- short-circuited Pt(111)/Hf$_{0.5}$Zr$_{0.5}$O$_{2}$(111)/Pt(111) capacitor with the film in the ferroelectric Pca2_1 phase, 6 cation planes thick, ordered alloy, fcc Pt strained to fit the film, abrupt single-domain model, polarization counted from cubic fluorite, polarized from bottom to top, with one O vacancy in the outermost layer at the bottom interface, one per 45 Å², neutral cell, planes counted from the interface that the polarization points away from: r²SCAN+rVV10 (remark: not checked against measurements; an electrode reconstructed) layer-resolved defect-induced band shift vs. E$_{F}$ (cation layer 1) -0.23 eV, layer-resolved defect-induced band shift vs. E$_{F}$ (cation layer 2) -0.28 eV, layer-resolved defect-induced band shift vs. E$_{F}$ (cation layer 3) -0.20 eV, layer-resolved defect-induced band shift vs. E$_{F}$ (cation layer 4) -0.15 eV, layer-resolved defect-induced band shift vs. E$_{F}$ (cation layer 5) -0.12 eV, layer-resolved defect-induced band shift vs. E$_{F}$ (cation layer 6) -0.08 eV